r²SCAN predicts that GaY3O [Pm-3m, No. 221] (remark: without LO-TO splitting) has a highest zone-center phonon frequency of 432 cm⁻¹.
GFN1-xTB (tight binding) predicts that Ag8Cu [P-3m1] (remark: without LO-TO splitting) has a highest zone-center phonon frequency of 184 cm⁻¹.
PET-OMat-S (machine-learned potential) gives Mo4Nb5 [P-3m1, No. 164] (remark: without LO-TO splitting) a highest zone-center phonon frequency of 240 cm⁻¹.
PET-OMat-S (machine-learned potential) gives In5P3As2 [C2] (remark: without LO-TO splitting) a highest zone-center phonon frequency of 311 cm⁻¹.
GGA-PBEsol gives Ti2Mn2CSi2 [I4/mmm, No. 139] (remark: without LO-TO splitting) a highest zone-center phonon frequency of 776 cm⁻¹.
GFN1-xTB (tight binding) gives W4TeS7 [R3m, No. 160] (remark: doubtful: it relaxed to a cell whose proportions differ from the given one's by over 8%; without LO-TO splitting) a highest zone-center phonon frequency of 433 cm⁻¹.
PET-OMat-S (machine-learned potential) gives Zr3In2 [R-3m] (remark: without LO-TO splitting) a highest zone-center phonon frequency of 177 cm⁻¹.
GGA-PBEsol gives Be2Ge2P3As [C2, No. 5] (remark: without LO-TO splitting) a highest zone-center phonon frequency of 610 cm⁻¹.
LDA predicts that HfZrIr2Co2In2 [P-4m2] (remark: without LO-TO splitting) has a highest zone-center phonon frequency of 224 cm⁻¹.
GAM gives KNaNb2Se6 [Cmm2] (remark: doubtful: it relaxed to a cell whose proportions differ from the given one's by over 8%; without LO-TO splitting) a highest zone-center phonon frequency of 314 cm⁻¹.
GGA-PBEsol predicts that AlNb3N [Cmcm, No. 63] (remark: without LO-TO splitting) has a highest zone-center phonon frequency of 574 cm⁻¹.
HSE06 gives Ga3Zr2 [Cmcm, No. 63] (remark: without LO-TO splitting) a highest zone-center phonon frequency of 315 cm⁻¹.